r²SCAN gives Pb1 S1 Te1 Zn1 in P4/mmm an a-axis lattice constant of 4.057 Å, a unit-cell parameter c of 6.241 Å, a crystal density of 6.987 g/cm^3, a mean nearest-neighbor separation of 2.869 Å, a minimum first-shell distance around Te of 2.869 Å and a longest center-to-vertex distance in the Te coordination polyhedron of 3.120 Å.
GGA-PBEsol predicts that C5 Ti3 W3 in Cm ((001) biaxial strain, ε = +2.4%) has a density of states N(E) averaged over approximately EF ± 0.4 eV of 0.374 states/eV per atom, an energy relative to the unstrained structure of 19.31 meV per atom and a direction-averaged in-plane stress σip (positive for tension) of 11.45 GPa.